First-principles data

tantalum dioxide (100)/PdCoO2(0001) | r2SCAN+rVV10 | work of separation 3.09 J/m² | shortest distance across 2.05 Å | contact potential -0.10 eV